First-principles data

formula, system, method, remark, "adsorption-induced change in vacuum level, ΔE_vac [eV]"
Si2H6 adsorbed on bare wurtzite ZnO(10-10), "coverage 0.75 per nm², intact", r2SCAN+rVV10, "at best metastable, as a reacted form is lower in r2SCAN+rVV10", -0.28